DFT-HSE06 run on monoclinic SnGeSTe (No. 6), V(Ge)× defect, supercell size: 32 atoms finished: calculated gap between filled and empty levels = 0.000 eV
DFT-r2SCAN run on orthorhombic titanium platinum silicide (TiPtSi) (No. 62), Si(Pt)× defect, supercell size: 24 atoms finished: calculated gap between filled and empty levels = 0.000 eV
DFT-HSE06 run on trigonal yttrium scandium aluminum nitride (YScAlN₃) (No. 156), V(N)× defect (site 2 of 6), supercell size: 48 atoms finished: calculated gap between filled and empty levels = 0.000 eV
DSH run on monoclinic barium thorium copper sulfide (Ba₂ThCu₂S₅) (No. 12), S(Cu)× defect, supercell size: 30 atoms finished: calculated gap between filled and empty levels = 1.838 eV, net spin moment of the cell = 1 μB, largest spin moment on one atom = 0.777 μB
optB88-vdW run on triclinic potassium chromium oxide (KCr₃O₈) (No. 2), V(O)× defect (site 2 of 3), supercell size: 36 atoms finished: calculated gap between filled and empty levels = 0.238 eV
DFT-PBEsol run on trigonal CdZn₃S₃Te (No. 156), Al(Cd) defect (next to 1 S and 3 Te), 1 of 6 replaced finished: calculated gap between filled and empty levels = 0.000 eV
DFT-HSE06 run on rhombohedral sodium hexafluorobismuthate (No. 148) finished: calculated gap between filled and empty levels = 5.370 eV
rev-vdW-DF2 run on TaNbAsP (P1), Mo substituting for Nb (next to 2 As and 4 P), 1 in 12 finished: calculated gap between filled and empty levels = 0.000 eV
DFT-HSE06 run on In7AsSb6 (I-4m2), Cd substituting for In (site 2 of 4), 1 in 14 finished: calculated gap between filled and empty levels = 0.000 eV
GW (G0W0@r2SCAN) run on monoclinic lithium bismuth niobium oxide (LiBi₄Nb₃O₁₄) (No. 15), V(O)× defect (site 3 of 7), supercell size: 44 atoms finished: calculated gap between filled and empty levels = 2.194 eV
DD-RSH-CAM run on triclinic Tl₃TiOF₅ (No. 1), V(Tl)× defect (site 3 of 3), supercell size: 30 atoms finished: calculated gap between filled and empty levels = 3.172 eV, net spin moment of the cell = 1 μB, largest spin moment on one atom = 0.318 μB
DFT-HSE06 run on triclinic ZnIn₃AsTe₄ (No. 1), Cu(Zn) defect, 1 of 4 replaced finished: calculated gap between filled and empty levels = 0.000 eV
DFT-HSE06 run on In2Ga4As3Sb3 (P31m), S substituting for As, 1 in 9 finished: calculated gap between filled and empty levels = 0.000 eV
DFT-PBEsol run on trigonal Cd₂HgSe₂Te (No. 156), Sb(Te) defect, 1 of 4 replaced (remark: doubtful: the moment doesn't fit the electron count, so bands are partly filled on this k-mesh) finished: calculated gap between filled and empty levels = 0.000 eV
DFT-HSE06 run on rhombohedral ordered In₀.₈₇₅Al₀.₁₂₅As (No. 160), V(In)× defect (site 5 of 7), supercell size: 48 atoms finished: calculated gap between filled and empty levels = 0.000 eV
DFT-HSE06 run on rhombohedral gallium aluminum nitride (Ga₂Al₅N₇) (No. 160), C(N) defect (site 1 of 7), dopant: C, 4.76% finished: calculated gap between filled and empty levels = 0.655 eV
DFT-PBEsol run on trigonal Cd₅Zn₃S₇Se (No. 156), Cl(S) defect (site 5 of 7), 1 of 21 replaced finished: calculated gap between filled and empty levels = 0.000 eV
r2SCAN0 run on stannite-type copper cadmium tin sulfide, Pb(Sn) defect, 1 of 4 replaced finished: calculated gap between filled and empty levels = 1.268 eV
HISS run on tetragonal MgAg₂GeO₄ (No. 82), Au(Mg) defect, 1 of 4 replaced finished: calculated gap between filled and empty levels = 1.895 eV, net spin moment of the cell = 1 μB, largest spin moment on one atom = 0.429 μB
DFT-PBEsol run on monoclinic silver cobalt fluoride (AgCoF₄) (No. 10), Rh(Co) defect, 1 of 4 replaced finished: calculated gap between filled and empty levels = 0.000 eV
PBE0 run on Hf3VO8 (C2/m) finished: calculated gap between filled and empty levels = 3.538 eV, largest spin moment on one atom = 0.881 μB
DFT-HSE06 run on tetragonal gallium tin telluride (Ga₂SnTe) (No. 122), Cd(Ga) defect, dopant: Cd, 25% finished: calculated gap between filled and empty levels = 0.000 eV
DFT-r2SCAN run on diamond-cubic germanium (No. 227), Pt(Ge) defect, 1 of 32 replaced finished: calculated gap between filled and empty levels = 0.000 eV
DFT-HSE06 run on MgCdSi2P4 (I-4), Sb substituting for Cd, 1 in 4 finished: calculated gap between filled and empty levels = 0.000 eV